At the r2SCAN+rVV10 level, CsAuBr4 in C2/c shows a quadrupole coupling size (Au) of 59.2 MHz and a highest NQR line (Au) of 31.1 MHz.

According to r2SCAN+rVV10, TlPbHgCl5 in C2/c has a quadrupole coupling size (Hg) of 104 MHz and a highest NQR line (Hg) of 53.4 MHz.

According to r2SCAN, NiIrGe2 in P21/m has a quadrupole coupling size (Ir) of 323 MHz and a highest NQR line (Ir) of 163 MHz.

At the r2SCAN level, NbIrP in Pnma shows a quadrupole coupling size (Ir) of 84.2 MHz and a highest NQR line (Ir) of 44.5 MHz.